Simulation summary

HSE gives amorphous gallium zinc oxide (1:5 Ga:Zn) with one O replaced by N (mean over 4 sites with 4 Zn around the defect's anion, Fermi level at the conduction band minimum, against ½N2 and ½O2) (remark: a learned potential made the glass; not checked against measurements, and a related check on crystals missed; a single hole may be bound too weakly) a formation energy of the defect in the 0 charge state of 4.56 eV.
r2SCAN + one-dimensional multiphonon theory with HSE06 coupling gives a N vacancy (V(N)) in Si2N2O (disilicon dinitride oxide) (Cmc2_1) (total spin moment of 0 μB in the -1 charge state and 1 μB in the -2 charge state) (remark: such values missed their lab check badly, and real capture can be far faster) a σn(T = 300 K) for direct multiphonon capture of an electron at a defect of charge -1 of 8.1e-20 cm².
r2SCAN+rVV10//rev-vdW-DF2 predicts that the reaction SiH4* → SiH3* + H* on Ni/Si-terminated NiSi(111) precovered with 1.3 (Cp) per nm² (1.54 nm² cell) (remark: not checked against measurements; an adsorbed state may be short-lived) has a reaction energy for separately adsorbed reactants and products of -1.48 eV.
rev-vdW-DF2 predicts that the reaction SiH2SiH2* → 2 SiH2* on Si-terminated hexagonal MoSi2(10-11) (remark: not checked against measurements) has a reaction energy for separately adsorbed reactants and products of -0.31 eV.
r2SCAN+rVV10 on rev-vdW-DF2 geometries gives an ordered monolayer of the phosphonic acid C2H7O3P (R-PO(OH)2 → RPO3H* + ½ H2, R = ethyl) on bare TiN(100) (3.2 molecules per nm², 2 per cell) (remark: not checked against measurements) an energy change per molecule on reaction of the gas with the uncoated surface (negative if energy is released) of -3.56 eV and a Φ_bare of 2.79 eV.
r2SCAN on HSE06 geometries predicts that an O–vacancy defect pair (O(C)–V(C)) in cubic diamond (carbon) (charge -2, spin 1, about Cs symmetry, nucleus: C with 4 C at 1.54 to 1.55 Å, 5.14 Å from the atom with the most spin, mean of 2 alike) has a local spin population from Voronoi analysis of 0.028 electrons.
r2SCAN on r2SCAN+rVV10 geometries predicts that reacted AsH3 (split into As (on Ir) and 3 × H (on Ir)) on clean Ir(111) (at a coverage of 0.98/nm²) (remark: other products may be lower) has a work function with the adsorbate present of 5.29 eV.
PBE0-D3(BJ)/SMD//B3LYP-D4 with no outer waters predicts that the binding of the H2PO4⁻ anion to [Ni(H2O)6]²⁺ yielding [Ni(H2PO4)(H2O)5]⁺ + H2O in water (ligand, in any protonation state: phosphate) (remark: the same calculation in ωB97M-V/SMD missed its lab check; the method's mean absolute error on like measurements is 8.8 log units) has a decadic logarithm of the complexation constant at 25 °C of 6.5.
ωB97M-V//ωB97X-D3(BJ) predicts that the gas-phase dissociation Ni(CO)3(NCMe)⁺ → Ni(CO)2(NCMe) + CO⁺ (NCMe: acetonitrile) (remark: not checked against measurements; far from the other functionals; the double hybrid and the other functionals disagree) has a dissociation energy at 0 K of 8.64 eV.
RPBE-D3//r2SCAN+rVV10 predicts that NH3 adsorbed on amorphous HfO2 with 6.7 OH per nm² (coverage 0.84 per nm², intact) (remark: not checked against measurements; one small patch, and a learned potential made the glass) has an adsorbate binding energy Eb (more negative = stronger binding) of -0.90 eV.
scalar-relativistic Hartree-Fock predicts that the Ca + Rb system (two neutral atoms in free space) (most stable electronic state found, E = 0 for the dissociated atoms) (remark: not checked against measurements) has an interatomic potential at 3.25 Å of 0.891 eV, an interatomic potential at 3.5 Å of 0.524 eV and an interatomic potential at 3.75 Å of 0.282 eV.
rev-vdW-DF2 predicts that freestanding monolayer 2H-MoS2 with N2 at the S site (remark: the same atoms are lower as another defect; such values missed their lab check) has a (0/+1) CTL above the VBM of 0.16 eV, a (0/+1) CTL below the CBM of 1.56 eV, a vacuum-aligned ε(+1/0) of -6.00 eV, a (-1/0) CTL above the VBM of 1.64 eV, a (-1/0) CTL below the CBM of 0.09 eV and a vacuum-aligned ε(0/-1) of -4.52 eV.
PBEsol on HSE06 geometries gives a Si vacancy (V(Si)) in 4H-silicon carbide (4H polytype, charge -3, spin 1/2, on the quasi-cubic site of Si, about Cs symmetry, nucleus: Si with 4 C at 1.84 to 1.90 Å, 1.84 Å from the atom with the most spin) (remark: a mean over unlike nuclei or directions; the isotropic part lacks core polarization) a ²⁹Si isotropic hyperfine coupling constant of 19.9 MHz and a ²⁹Si anisotropic HFCC A_aniso (A∥ = A_iso + 2A_aniso) of 0.56 MHz.
PBE0-D3(BJ)//ωB97X-D3(BJ) gives gaseous Mo(OH)2I2 (remark: the singlet is spin-contaminated, so the true gap may be twice this) a singlet–triplet splitting E(S) − E(T) of 34.9 kJ mol⁻¹.
rev-vdW-DF2 gives Cl on S's site in free-standing monolayer 2H-WS2 a most stable charge state for EF at midgap of 1 e.
rev-vdW-DF2 gives the CH3CHC(O)CHCCHC adsorbate on Ru(0001) a minimum bond length from adsorbed-species carbon to surface ruthenium of 2.00 angstrom, a minimum bond length from adsorbed-species oxygen to surface ruthenium of 2.04 angstrom, a longest carbon-carbon bond length in the adsorbate of 1.51 angstrom and a C-O bond length of the adsorbed species of 1.32 angstrom.